We ran HISS on Fe-on-Ga substitutional defect near the amorphous HfO2/amorphous InGaZnO4 heterointerface (depth in a-InGaZnO4 = 2.9 Å, relative to interface 1) (remark: one site in one model) and found that its +1/0 trap level above the valence band edge of amorphous InGaZnO4 is 1.45 eV.
When an adatom of Pt on free-standing monolayer GaSe is calculated with rev-vdW-DF2 (remark: the same atoms are lower as another defect; such values missed their lab check), the (2−/−) level relative to the valence band maximum is 2.43 eV, the (2−/−) level's depth below the conduction band minimum is -0.57 eV and the (-1/-2) transition level referenced to vacuum is -3.59 eV.
We ran optB88-vdW//rev-vdW-DF2 on HF adsorbed on Rh(111) precovered with 9.9 F per nm² (1.01 nm² cell) (remark: the same calculation in rev-vdW-DF2 missed its lab check on clean surfaces; an adsorbed state may be short-lived) and found that its adsorbate binding energy (negative = attractive) is -0.76 eV.
When Si–C bond cleavage in the SiC or SiCO cluster model Si(OH)3-CH2Si(OH)3 by HF in aqueous solution (associative pathway, 3 additional explicit waters, etchant concentration 1 mol/L) is calculated with r²SCAN-D4/SMD//B3LYP-D4 (remark: this method missed its lab check; the change with temperature is unreliable), the log10 of the reaction rate per bond in 1/s from the Eyring equation at 80 °C with 1 M etchant is -8.7.
We ran r²SCAN+rVV10 on a shorted capacitor of tetragonal (P4mm) PbZr0.5Ti0.5O3 (001) between Cu(001) electrodes (16 cation planes thick, ending in (Zr,Ti)O2 below and PbO above, ordered alloy, fcc Cu strained to fit the film, single domain, at the top electrode) (remark: this method missed its lab check; an interface reacted; includes any change in the interface's bonding) and found that its change in the interfacial barrier EC − EF on ferroelectric switching (P away from minus toward the electrode) is 0.00 eV and its effective charge-screening length l_eff is 0.000 angstrom.
When the equilibrium in water between reactants [Sb(OH)6]⁻ + H4SiO4 and products [Sb(H3SiO4)(OH)5]⁻ + H2O (ligand, in any protonation state: silicate) is calculated with r²SCAN-D4/SMD//B3LYP-D4 with 12 explicit outer waters (remark: not checked against measurements, and ωB97M-V/SMD's mean absolute error on binding constants is 2.5 log units), the log_10 K (25 °C) is 1.2.
We ran ωB97M-V//ωB97X-D3(BJ) on the gas-phase ion-pair formation e⁻ + MnCp(CO)2(CNMe) → Mn(CO)2(CNMe)⁺ + Cp⁻ + e⁻ (CNMe: methyl isocyanide) (remark: not checked against measurements; the double hybrid and the other functionals disagree) and found that its thermodynamic threshold (T = 0 K) is 7.93 eV.
When an O atom (bonded to 3 In and 1 Zn; 2.94 Å from the defect) at an O vacancy holding one H (charge +1; as H on metal; the missing O was bonded to 2 In and 2 Zn; nearest metals Zn at 1.9 Å, In at 2.1 Å, In at 2.2 Å, Zn at 2.3 Å and Zn at 3.0 Å) in amorphous In-Zn oxide (In:Zn = 1:1) is calculated with DFT-r2SCAN (remark: such values missed their lab check; a learned potential made the glass), the ¹⁷O QCC (C_Q) is -3.56 MHz and the asymmetry parameter of the nuclear quadrupole interaction is 0.84.
When polar orthorhombic (Pca21) ZrO2 with Be on 3.12% of the cation sites and compensating vacancies on 1.56% of the O sites ((001) film at +2% biaxial strain, one quasi-random Zr31BeO63 cell, uniform polarization reversal through the tetragonal structure) is calculated with DFT-PBEsol (remark: not checked against measurements; the tetragonal structure is distorted), the E_reversed − E_initial (dopants fixed in place) is 0.7 meV per formula unit and the Ps along c (ΔP/2) is 40.1 μC/cm².
When a C atom (in C4H12HfN2; bonded to 3 H and N; one of 4 alike) of the adsorbed product of the step O-H* + O-Hf(NMe2)3* → (O)2Hf(NMe2)2* + HNMe2 (earlier: Hf(NMe2)4 binds at O-H and loses NMe2 as HNMe2) on hydroxylated monoclinic ZrO2(-111) surface (4.5 bridging OH/nm²) (adsorbed at a surface density of 0.75 × 10¹⁴ per cm²) is calculated with r²SCAN+rVV10 (remark: the product may have lower forms), the C-H bond length (min) is 1.09 angstrom, the longest C-H bond distance is 1.10 angstrom, the bond distance R(C–N) is 1.45 angstrom and the vertical position with respect to the top non-H surface atom prior to adsorption is 2.5 angstrom.
We ran HISS on an interstitial H atom close to the interface of amorphous SiO2 with single-layer MoS2 (7.7 Å into the amorphous SiO2 from interface 2, bonded to 1 O at charge +1, bonded to 1 Si at charge -1, Fermi level at the VBM of monolayer MoS2, against H2 molecules) (remark: one site in one model; not checked against measurements) and found that its ΔEf, charge state +1 is -0.53 eV, its ΔEf, charge state 0 is 2.30 eV and its ΔEf, charge state -1 is 3.87 eV.
When the protonolysis reaction Al(C2H5)2Cl(g) + HCl(g) → Al(C2H5)Cl2(g) + C2H6(g) is calculated with ωB97M-V//ωB97X-D3(BJ), the heat of reaction ΔH at 298 K is -165.0 kJ mol⁻¹, the ΔG of reaction at 100 °C and 1 bar is -168.1 kJ mol⁻¹, the ΔG of reaction at 200 °C and 1 bar is -169.2 kJ mol⁻¹, the ΔG of reaction at 300 °C and 1 bar is -170.0 kJ mol⁻¹ and the ΔG of reaction at 400 °C and 1 bar is -170.8 kJ mol⁻¹.
We ran r²SCAN+rVV10//rev-vdW-DF2 on Al(CH2CHCH2)I2* dissociation to AlI2* + CH2CHCH2* on NiAl(100)-Al (remark: the same calculation in rev-vdW-DF2 missed its lab check) and found that its activation energy from the adsorbed reactant is 0.41 eV and its energy of the activated complex relative to the reactant in the gas phase is -3.52 eV.
When the dissociation of adsorbed SiH2Cl2 into adsorbed SiH2Cl and Cl on CO-precovered Co/Si-terminated CoSi(100) (3.4 CO/nm²) (simulation cell of 1.17 nm² in the surface plane) is calculated with r²SCAN+rVV10//rev-vdW-DF2 (remark: the same calculation in rev-vdW-DF2 missed its lab check on clean surfaces' barriers; the barrier may be too high, as the path starts above the reactants' lowest state; the slab's lower magnetic state isn't used; the clean surface's value is doubtful), the transition-state energy relative to that on the clean surface, both referenced to the gas phase is 0.07 eV.
When Bi on Si's site in ZrSiO4 [I41/amd] is calculated with DD-RSH-CAM (remark: this method missed its lab check on levels), the FWHM at 300 K of the luminescence from electron capture by a centre of charge 0 is 0.76 eV.
When AlP (F-43m) with a substitutional carbon concentration of 1.5×10²¹ cm⁻³ (6.25% of the phosphorus sublattice) (periodic dopants in charge state q = 0, undoped lattice parameters from r2SCAN) is calculated with DFT-r2SCAN (remark: not checked against measurements), the mean stress-free linear lattice strain is -1.059 %, the linear lattice strain per unit dopant concentration is -6.97 Å^3 and the calculated bandgap variation arising from impurity-induced lattice strain alone is -0.057 eV.
When the transformation of Hf(OH)3(NHHf(OH)3) into Hf(OH)3(OOH) and Hf(OH)3(NH2) by reaction with H2O2 under aqueous conditions (undissociated solutes at 1 mol L⁻¹ in pure water, no explicit solvent molecules) is calculated with r²SCAN-D4/SMD//B3LYP-D4 (remark: checked against only a few measurements), the Gibbs free energy of reaction at 25 °C is -69.7 kJ mol⁻¹.
When interstitial H in amorphous In-Ge-O with an In/Ge atomic ratio of 5/1 (realization no. 4 of the 155-atom cell, electron chemical potential at the CBM, atomic reference ½H2) is calculated with HSE06 (relaxed in HSE06) (remark: a learned potential made the glass; the activation energy is too high, to judge by measurements on In-Ga-Zn oxides), the combined formation (lowest) and long-range migration energy, E_f + Eb, in the +1 charge state is -0.16 eV.
When an O atom (neighbours Zn at 1.94 Å (which has 3 O), Zn at 1.97 Å (4 O), Zn at 2.04 Å (4 O), In at 2.14 Å (5 O); 2.63 Å from the defect) at interstitial H (charge -1; as H on metal; nearest metals Zn at 1.6 Å, Zn at 1.6 Å, Zn at 2.6 Å, Zn at 2.7 Å and Zn at 2.9 Å) in a-In-Zn-O (cation ratio In:Zn = 1:5) is calculated with HSE06 ΔSCF on r²SCAN geometries (remark: not checked against measurements; a learned potential made the glass; the structure isn't a minimum in HSE06; usually not the lowest form at this charge; includes a lasting rearrangement of the glass; without the cell's charged background, about 0.2 eV higher per unit of positive charge), the O 1s core-level binding energy shift relative to the O average in the defect-free film is -0.03 eV.
When a zirconium-for-lanthanum substitution next to a hafnium-for-lanthanum substitution (ZrLa–HfLa) in A-La2O3 (charge +1, spin 1/2, about Cs symmetry, nucleus: La with 7 O at 2.39 to 2.83 Å, 5.09 Å from the atom with the most spin) is calculated with DD-PBE0 on HSE06 geometries (remark: this charge is never the stable one), the atomic spin population (Voronoi partitioning) is 0.039 electrons.
When Ta impurity in Os [#194] is calculated with RPBE on r²SCAN geometries (remark: the same calculation in r2SCAN missed its lab check on differences between solutes), the equilibrium Ea for diffusion via vacancies, from the ground-state site is 5.91 eV.
We ran optB88-vdW on rev-vdW-DF2 geometries on an ordered monolayer of the phosphonic acid C7H9O3P (R-PO(OH)2 → RPO3H* + H*, R = benzyl, H* on a surface anion) on uncoated GaN(10-10) substrate (3.04 × 10¹⁴ molecules/cm², 1 per cell) (remark: this kind of calculation missed its lab check; such changes were mostly too negative; protons moved, so the layer isn't quite the equation's product) and found that its ΔΦ (vacuum level shift, no band bending) is 0.69 eV.
We ran G0W0@ωB97X-D3(BJ)//ωB97X-D3(BJ) on gaseous CF3CHO (name: trifluoroacetaldehyde) and found that its IE of occupied level 1, numbered from the top with degenerate levels merged is 11.8 eV, its IE of occupied level 2, numbered from the top with degenerate levels merged is 15.4 eV, its IE of occupied level 3, numbered from the top with degenerate levels merged is 15.9 eV, its IE of occupied level 4, numbered from the top with degenerate levels merged is 15.9 eV, its IE of occupied level 5, numbered from the top with degenerate levels merged is 16.5 eV and its IE of occupied level 6, numbered from the top with degenerate levels merged is 17.5 eV.
When GaP (F-43m) with a substitutional cadmium concentration of 1.5×10²¹ cm⁻³ (6.25% of the gallium sublattice) (regularly spaced neutral dopants, constrained to the pristine r2SCAN cell, no SO coupling) is calculated with TASK on r²SCAN geometries (remark: the same calculation in HSE06 missed its lab check), the calculated shift in bandgap energy from the undoped to the doped crystal (host-like band edges) is -0.075 eV.
We ran LAK on r²SCAN geometries on a Ga atom (bonded to 4 O; 3.90 Å from the defect) at an O vacancy (charge 0; the missing O was bonded to 2 Ga and 1 Zn; nearest metals Ga at 1.4 Å, Zn at 1.7 Å, Ga at 1.8 Å, Zn at 3.3 Å and Ga at 3.5 Å) in a-Ga-Zn-O (cation ratio Ga:Zn = 2:1) (remark: such values missed their lab check; a learned potential made the glass) and found that its gallium-71 quadrupolar coupling C_Q is -17.2 MHz.
We ran DFT-r2SCAN on a substitutional sulfur impurity next to a substitutional gold impurity (SSi–AuSi) in Si (M_tot = 1 μ_B at q = 0, M_tot = 0 μ_B at q = -1) (remark: from an extrapolated curve; such barriers missed their lab check, and real ones can be far lower) and found that its Marcus barrier for electron capture in charge state 0 is 0.03 eV, its classical hole capture barrier at charge -1 from the configuration coordinate diagram is 0.90 eV and its Marcus barrier height for hole trapping at the defect with charge -1 is 0.99 eV.
We ran rev-vdW-DF2//r²SCAN+rVV10 on initially bare ZrN(100), after adsorbing 2.4 F per nm² (0.84 nm² cell) and found that its work function is 4.11 eV and its modification-induced work function change, ΔΦ is 1.39 eV.
When a wurtzite AlN(0001) thin-film capacitor with its top and bottom Nb(111) electrodes shorted together (MFM stack with abrupt interfaces, single-domain FE of 8 cation layers, BCC niobium strained to the FE lattice) is calculated with HSE06 band edges on the r²SCAN+rVV10 line-up (remark: this method missed its lab check; an electrode reconstructed), the electron Schottky barrier height with polarization pointing away from the interface is 2.55 eV, the electron SBH at the interface on the head side of the polarization vector is 2.77 eV, the φBp at the interface where P points from the electrode into the film is 3.12 eV and the hole Schottky barrier height with polarization pointing toward the interface is 2.90 eV.
When an α-In2Se3-type monolayer of AlInSeTe2 (Te-Al-Se-In-Te from the bottom) (the polar form is the one with its fourfold metal below, uniform polarization reversal at fixed lattice, starting with the fourfold metal below and sixfold above, s is the path length over all atoms) is calculated with r²SCAN+rVV10 (remark: not checked against measurements), the energy change from the starting configuration at s = 0.36 Å is 8.9 meV per 5-atom cell, the energy change from the starting configuration at s = 0.7 Å is 32.3 meV per 5-atom cell, the energy change from the starting configuration at s = 1.05 Å is 66.8 meV per 5-atom cell, the energy change from the starting configuration at s = 1.4 Å is 107.6 meV per 5-atom cell, the energy change from the starting configuration at s = 1.74 Å is 151.3 meV per 5-atom cell and the energy change from the starting configuration at s = 2.1 Å is 198.3 meV per 5-atom cell.
When the aqueous cleavage of the Si-Si bond of SiHF-Si on an edge of a ten-atom cage cut from silicon and capped with H, as on a (100) face (a cluster model of silicon) by HF with H3O⁺ (3 further explicit waters, etchant at 1 mol/L, its parts already together, associative path) is calculated with ωB97M-V/SMD//B3LYP-D4 (remark: this method missed its lab check), the Gibbs free energy of the reactant complex relative to the separated reactants at 25 °C is 28.8 kJ mol⁻¹, the ΔGIM relative to the sum of the isolated reactants (adduct intermediate, T = 25 °C) is 44.3 kJ mol⁻¹, the ΔG(25 °C) for separated reactants → TS2 (2 H transfers accompanying Si–Si cleavage) is 99.8 kJ mol⁻¹ and the Gibbs energy ΔG of the post-reactive complex relative to the reactants at infinite separation (25 °C) is -69.6 kJ mol⁻¹.
We ran vdW-DF2 on ruthenocene (RuCp2) on the adsorbate-free Nb(110) surface (0.81 intact molecules per nm²) (remark: the same calculation in r2SCAN+rVV10 missed its lab check; partly dissociated, with a bond stretched by over 18%) and found that its electronic adsorption energy ΔE_ads, exothermic negative is -1.80 eV.
When an ordered monolayer of the carboxylic acid C7H6O2 (R-COOH → RCOO* + H*, R = phenyl, H* on a surface anion) on uncoated RuO2(110) substrate (2.55 × 10¹⁴ molecules/cm², 1 per cell) is calculated with optB88-vdW on rev-vdW-DF2 geometries (remark: not checked against measurements; r2SCAN+rVV10's magnetism here may be an artefact; without spin, though the layer may be magnetic), the ΔE_rxn per molecule (vs uncoated surface + gas, negative if favourable) is -3.08 eV.